Calculated properties

Calculations on a 4-layer stack of MoS2 in AbA CaC AbA BaB stacking (sites lettered from the bottom, anions in capitals) with rev-vdW-DF2 with spin-orbit coupling (remark: not checked against measurements) yield a proportion of the conduction-band-edge state localised in layer 1 from the bottom of 14 %, a proportion of the conduction-band-edge state localised in layer 2 from the bottom of 45 %, a proportion of the conduction-band-edge state localised in layer 3 from the bottom of 31 % and a proportion of the conduction-band-edge state localised in layer 4 from the bottom of 10 %.
Calculations on the Mn–Cs pair (neutral atoms, isolated) (for the lowest-energy unrestricted determinant found) with scalar-relativistic r²SCAN yield a ⟨S²⟩ value at R = 1.3 Å of 2.01, a ⟨S²⟩ value at R = 1.4 Å of 2.01, a ⟨S²⟩ value at R = 1.5 Å of 1.00, a ⟨S²⟩ value at R = 1.6 Å of 1.00, a ⟨S²⟩ value at R = 1.8 Å of 2.34 and a ⟨S²⟩ value at R = 2 Å of 6.13.
With ωB97M-V/SMD//B3LYP-D4, we obtain for the second transition state in the aqueous oxidation of the Si-Si bond of Si(OH)3-SiH3 (a cluster model of silicon) by HO2⁻ (4 further explicit waters, etchant at 1 mol/L, multistep oxidation; at this point: Si-O forms, Si-Si breaks, O-O breaks and H transfer) a Si-Si Wiberg bond order (bond to the leaving group) of 0.59, an intrinsic atomic orbital (IAO) charge on the Si center of 1.64 e and an IAO charge q(Si) of the leaving atom of 0.31 e.
With ωB97X-D3(BJ), we obtain for gaseous SiHCl⁺ (doublet, cation of: chlorosilylene) a net Hirshfeld charge on the Si atom of 0.79 e, a net Hirshfeld charge on the H atom of 0.06 e, a net Hirshfeld charge on the Cl atom of 0.16 e, a spin population (Hirshfeld) of the silicon atom of 0.72, a spin population (Hirshfeld) of the hydrogen atom of 0.15 and a spin population (Hirshfeld) of the chlorine atom of 0.13.
Calculations on a single oxygen vacancy co-decorated with H and F near the amorphous SiO2/amorphous InGaZnO4 heterointerface (depth in a-InGaZnO4 = 1.3 Å, relative to interface 1) with DFT-r2SCAN (remark: one site in one model; a lower structure may be missing; not checked against measurements) yield a passivation reaction energy, atom exchange with H2 and F2 molecules, negative for an exothermic reaction, with the Fermi level at mid-gap of amorphous InGaZnO4 of -4.96 eV and a passivation reaction energy (negative if exothermic) from HF (Fermi level at mid-gap of amorphous InGaZnO4) of -2.14 eV.
With HISS, we obtain for an arsenic–vacancy defect pair (As_Si–Va_O) in alpha-quartz silica (overall spin moment 1 μB when the defect charge is +2, 0 μB when it is +1, metastable arrangement when it is +1) (remark: it has rearranged away from the named sites; an unsure charge correction; such values missed their lab check) a free-to-bound emission linewidth at 0 K (electron capture in charge state +2) of 0.68 eV.
With DFT-r2SCAN, we obtain for the Cl_O defect in melt-quenched amorphous InGaZnO4 (quench rate: 270 K/ps) (site: O, original first shell: 3 Zn at 1.89/1.95/2.10 Å + 1 In at 2.17 Å) (remark: a learned potential made the glass; not checked against measurements; one site in one model; includes a lasting rearrangement of the glass) a transition level ε(+1/-1) measured down from the CBM of -0.59 eV.
Calculations on a boron–silicon defect pair (B_Al–Si_Al) in AlN (aluminum nitride) (lowest formation energy configuration for each q) with DD-r²SCAN (remark: not checked against measurements) yield a minimum eigenvalue of the elastic dipole tensor P(q = -1), electron chemical potential at the VBM (positive for a defect that expands the host) of -13.6 eV, a middle eigenvalue of the elastic dipole tensor, charge state -1, E_F at the valence band maximum (positive for lattice expansion) of -10.5 eV and an elastic dipole tensor, max. principal value (q = -1, E_F at VBM, > 0 for expansion) of 5.8 eV.
Calculations on Nb5Sb4 (I4/m) (structure optimized with r2SCAN) with r²SCAN+SOC yield a (ρ₀λ)_a, constant mean free path of 30.4 ×10⁻¹⁶ Ω m², a c-axis ρ₀λ figure of merit in the constant-mean-free-path approximation of 20.8 ×10⁻¹⁶ Ω m² and a ρλ product (constant mean free path, from the direction-averaged conductivity) of 26.4 ×10⁻¹⁶ Ω m².
Calculations on the reaction [C5H7O2]* + WCl5 → Cl* + [C5H7O2]WCl4 at a full inhibitor layer of acetylacetone (enol) (bound by Hacac + OH* → C5H7O2* + H2O; 3.6 per nm²) on amorphous Al2O3 surface with an OH density of 7.2 nm⁻² (lateral cell area 1.11 nm², under 10 Pa of gas) with transition-state theory on HSE06-D3(BJ)//r²SCAN+rVV10 (remark: not checked against measurements; from a constrained structure, not a true saddle; one patch of a glass that a learned potential made; the slab has a lower form; the true top may be higher; with estimated vibrations) yield a log10 of the rate constant from the adsorbed state in s⁻¹ at 400 °C of -11.2.
With r²SCAN+rVV10, we obtain for the reaction CH3* + H* → CH4(g) (recombinative desorption) at two neighbouring top atoms (Si-CH3 and Si-H) on (0001)-oriented 4H-SiC with an otherwise H-saturated surface (lateral cell size 0.98 nm²) (remark: this method missed its lab check on barriers; a spin crossing wasn't calculated) an activation energy E_a of 3.43 eV and an E(TS) − E(adsorbed products) of 0.11 eV.
With r²SCAN + Boltzmann transport with a constant mean free path, we obtain for Rb2Hg7 (P-3m1) (r2SCAN structure) (remark: this method missed its lab check; the bands' parts of the mean Hall coefficient nearly cancel, so unequal scattering could change even its sign) an ordinary Hall effect (OHE) coefficient in a weak a-axis magnetic field at 295 K (negative for electrons) of -4.45 ×10⁻¹⁰ m³/C, a low-field ordinary Hall coeff. (295 K, B ∥ c, n-type negative) of 2.39 ×10⁻¹⁰ m³/C and an ordinary R_H at 295 K (low-field limit, directional average, negative if electron-like) of -2.17 ×10⁻¹⁰ m³/C.
With DFT-r2SCAN, we obtain for an interstitial chlorine atom (Cl_i) in Rh2Si (Pnma) (remark: not checked against measurements; a host atom left its site as it relaxed) an E_f − E_f,min for Cl sites, Rh-rich limit bounded by zero native defect formation energy of 4.05 eV, an E_f − E_f,min for Cl sites, Si-rich limit bounded by zero native defect formation energy of 3.13 eV and a relative formation energy of Cl (most stable site = 0) at chemical potentials midway between the two limits of 2.65 eV.
Calculations on wurtzite ZnO with Mg on 66.7% of the cation sites ((0001) film at +1% biaxial strain, one quasi-random Mg32Zn16O48 cell) with DFT-PBEsol (remark: the same calculation in r2SCAN+rVV10 missed its lab check) yield an ε_∞,⊥ of 3.49 and an ε_∞,∥ of 3.58.
Calculations on Mo_Ru in a-Ru50Ti50 (averaged over sites) with PBEsol on r²SCAN geometries (remark: not checked against measurements; a learned potential made the glass; sites were chosen for an easy hop of the host's atom) yield a binding energy to a neighboring Ru vacancy (positive = attractive) of -0.13 eV and a hopping barrier to a neighbouring vacant Ru site of 0.53 eV.
Calculations on one impact of a neutral 25 eV Ar atom on bare Si0.5Ge0.5(100), with buckled dimers (p(2×2)) (incident along the normal, on a line that passes 0.80 Å from Ge at the top and 1.81 Å from Ge 1.5 Å below the top, slab at 0 K, depths below the host's highest atom, negative above it) with r²SCAN molecular dynamics (remark: one trajectory, not a mean) yield an instantaneous penetration depth of the projectile at 1.2 fs of -3.77 Å, an instantaneous penetration depth of the projectile at 7.1 fs of -3.12 Å, an instantaneous penetration depth of the projectile at 13.1 fs of -2.47 Å, an instantaneous penetration depth of the projectile at 19.2 fs of -1.82 Å, an instantaneous penetration depth of the projectile at 26.2 fs of -1.20 Å and an instantaneous penetration depth of the projectile at 28 fs of -1.08 Å.
Calculations on CH3 on Ni(111) (lateral cell area: 0.85 nm²) with r²SCAN+rVV10//rev-vdW-DF2 (remark: not checked against measurements) yield a mean adsorption energy (per adsorbate, negative for favorable adsorption) at a surface density of 1.2 nm⁻² of -2.16 eV, a mean adsorption energy (per adsorbate, negative for favorable adsorption) at a surface density of 3.5 nm⁻² of -2.14 eV, a mean adsorption energy (per adsorbate, negative for favorable adsorption) at a surface density of 4.7 nm⁻² of -2.15 eV, a mean adsorption energy (per adsorbate, negative for favorable adsorption) at a surface density of 5.9 nm⁻² of -2.05 eV, a mean adsorption energy (per adsorbate, negative for favorable adsorption) at a surface density of 7.1 nm⁻² of -1.97 eV and a mean adsorption energy (per adsorbate, negative for favorable adsorption) at a surface density of 8.3 nm⁻² of -1.92 eV.
Calculations on an In atom (bonded to 5 O and 1 H; to 6 O without the defect; 2.03 Å from the defect) at an O vacancy holding one H (charge +1; as H on metal; the missing O was bonded to 1 In and 2 Ga; nearest metals Ga at 1.7 Å, In at 2.0 Å, Ga at 2.8 Å, Ga at 2.9 Å and Ga at 3.3 Å) in amorphous oxide with a metal composition of In:Ga:Zn = 2:3:1 with HSE06 on r²SCAN geometries (remark: such values missed their lab check, which had only other elements; a learned potential made the glass) yield a ¹¹⁵In quadrupolar coupling constant C_Q of 317 MHz.
With DFT-r2SCAN, we obtain for an O atom (bonded to 2 In, 1 Ga and 1 Zn; to 2 In and 1 Ga without the defect; 3.46 Å from the defect) at an O vacancy holding one H (charge -1; as H on metal; the missing O was bonded to 2 In and 2 Zn; nearest metals In at 2.1 Å, Zn at 2.2 Å, Zn at 2.3 Å, In at 2.4 Å and In at 2.8 Å) in amorphous oxide with a metal composition of In:Ga:Zn = 4:2:3 (remark: not checked against measurements; a learned potential made the glass; it may ionize in a larger cell; metals trap two of the electrons, and in HSE06 such forms are almost never as stable as charge +1; without the cell's charged background, about 0.2 eV higher per unit of positive charge; with the core hole its sign may differ) an O 1s XPS binding energy shift (initial-state approximation) referenced to the mean of all O sites in the defect-free film of -0.07 eV and an O 1s binding energy shift in the initial-state approximation, relative to the same atom without the defect of 0.33 eV.
Calculations on an O atom (neighbours Ga at 1.79 Å (which has 4 O), Ga at 1.86 Å (3 O), Ga at 1.89 Å (4 O); 2.98 Å from the defect) at an O vacancy (charge +1; the missing O was bonded to 3 Ga; nearest metals Ga at 1.8 Å, Ga at 2.1 Å, Ga at 3.0 Å, Ga at 3.2 Å and Ga at 3.3 Å) in Ga2O3 with an amorphous structure with DFT-r2SCAN (remark: a learned potential made the glass; this form is never the stable one in HSE06) yield a spin-up minus spin-down s-electron count in the atomic PAW sphere of 0.005 electrons and a spin-up minus spin-down p occupancy of the atom's PAW sphere of 0.037 electrons.
With rev-vdW-DF2//r²SCAN+rVV10, we obtain for the reaction [C2H3O2]* + MoCl5 → Cl* + [C2H3O2]MoCl4* at a full inhibitor layer of acetic acid (bound by AcOH → C2H3O2* + ½ H2; 7.4 per nm²), less one molecule per cell, on bare tungsten(110) (slab cell with a surface area of 1.48 nm²) (remark: not checked against measurements; from a constrained structure, not a true saddle; the adsorbed precursor is ionized, so this holds only at about one per cell; the true top may be higher) a transition-state energy relative to the adsorbed state of 3.18 eV.
With optB86b-vdW, we obtain for a bilayer of MoSSe (S-Mo-Se from the bottom) in AbA AbA stacking (site letters run upward through the stack, cations lowercase and anions uppercase) (remark: not checked against measurements; sensitive to the choice of valence shells) a total energy minus that of the AbA BcB stacking sequence of 75.29 meV per unit cell and a spacing of the atomic planes bounding the van der Waals gap of 3.708 Å.
Calculations on a Si dangling bond (backed by three Si, a centre of the Pb family) near the interface of SiO2 on Si(110) (0.8 Å into the Si from interface 2) with DFT-HSE06 (remark: one site in one model) yield a total spin magnetization in charge state 0 of 1 μB, a d_min of the Si atom (bond to Si, q = 0) of 2.329 Å, an IAO-based partial atomic charge on Si at total charge 0 of -0.09 e and a maximum Hirshfeld spin moment on a single atom (Si), charge state 0 of 0.56 μB.
With DFT (LDA), we obtain for a rutile-type TiO2–HfO2 superlattice with (100) interfaces (alternating 3 and 3 cation layers, zero stress, space group P2, axes of the ideal rutile cell) (remark: the same calculation in PBEsol on the r2SCAN+rVV10 structure missed its lab check) an electronic contribution to the permittivity along a of 5.66, an ε^∞_bb of 5.83 and an ε_∞ along c of 6.22.